DFT results

1. vacancy-compensated Mg-doped Pca2₁ Hf0.5Zr0.5O2, Mg on 3.12% of cation sites and vacancies on 1.56% of O sites, Zr16Hf15MgO63 SQS (one configuration), (001) film strained biaxially by -3%, collective polarization reversal with role reversal of polar and spacer layers: r²SCAN+rVV10 cell volume per cation at the saddle point 32.12 Å^3, theoretical electronic band gap (at the transition state) 4.30 eV
2. titanium-doped ZrO2 in the polar Pca2_1 phase, Ti on 3.12% of cation sites, stress-free, one Zr31TiO64 SQS, most favourable unconstrained ferroelectric reversal path identified in a cell of 32 f.u.: r²SCAN+rVV10 cell volume per cation at the saddle point 33.90 Å^3, theoretical electronic band gap (at the transition state) 3.74 eV
3. Zn-Hf co-doped h-BN-like AlN (16.7% Zn, 16.7% Hf of cation sites), constrained to be planar, fully relaxed, single Al32Zn8Hf8N48 SQS: r²SCAN+rVV10 cell volume per cation 21.52 Å^3, ratio of lattice constants c/a 1.280
4. sphalerite-type AlN with Sr and Sn occupying 4.17% and 4.17% of the cation sublattice, respectively, fully relaxed, single Al44Sr2Sn2N48 SQS: r²SCAN+rVV10 cell volume per cation 21.81 Å^3
5. Al/Sc co-doped HfO2 (3.12/3.12 cat.%, antipolar o-phase, Pbca) with 1.56% of its O sites vacant for charge balance, fully relaxed, single Hf30AlScO63 SQS: r²SCAN+rVV10 cell volume per cation 32.66 Å^3
6. polar orthorhombic (Pca21) ZrO2 with Ce on 25% of the cation sites, stress-free, one quasi-random Zr24Ce8O64 cell, uniform polarization reversal through the tetragonal structure: r²SCAN+rVV10 (remark: the polar phase is strongly distorted) cell volume per cation at the saddle point 35.71 Å^3, theoretical electronic band gap (at the transition state) 2.33 eV
7. Al0.67Sc0.33N (wurtzite), In content 12.5% of cation sites, fully relaxed, single Al26Sc16In6N48 SQS: r²SCAN+rVV10 cell volume per cation 24.18 Å^3, ratio of lattice constants c/a 1.539, mean wurtzite u value 0.3936
8. polar orthorhombic (Pca21) Hf0.5Zr0.5O2 with Y on 12.5% of the cation sites and Nb on 12.5% of the cation sites, fully relaxed, single Hf12Zr12Y4Nb4O64 SQS: r²SCAN+rVV10 cell volume per cation 33.87 Å^3, average polar distortion amplitude per anion, measured from the fluorite positions 0.284 angstrom
9. polar orthorhombic (Pca21) Hf0.5Zr0.5O2 with Sc on 6.25% of the cation sites and W on 3.12% of the cation sites, fully relaxed, single Zr15Hf14Sc2WO64 SQS: r²SCAN+rVV10 cell volume per cation 33.37 Å^3, average polar distortion amplitude per anion, measured from the fluorite positions 0.284 angstrom
10. GaN (wurtzite), Gd content 16.7% of cation sites, (0001) layer, 0% biaxial strain, one quasi-random Ga40Gd8N48 structure, lowest polarization-inversion path found with no constraint on the path, 48 formula units: r²SCAN+rVV10 (remark: 4f levels left out) cell volume per cation at the saddle point 25.19 Å^3, transition-state c/a ratio 1.633, theoretical electronic band gap (at the transition state) 1.96 eV
11. polar orthorhombic (Pca21) HfO2 with Sr on 3.12% of the cation sites and compensating vacancies on 1.56% of the O sites, (001) film at +3% biaxial strain, one quasi-random Hf31SrO63 cell: r²SCAN+rVV10 cell volume per cation 34.85 Å^3, average polar distortion amplitude per anion, measured from the fluorite positions 0.234 angstrom, average biaxial film stress σf (compressive negative) 10.9 GPa
12. ZrO2:(La,F) in the polar Pca2₁ phase, 3.12% cation-site La and 1.56% anion-site F, stress-free, one Zr31LaO63F SQS, most favourable unconstrained ferroelectric reversal path identified in a cell of 32 f.u.: r²SCAN+rVV10 cell volume per cation at the saddle point 34.37 Å^3, theoretical electronic band gap (at the transition state) 4.65 eV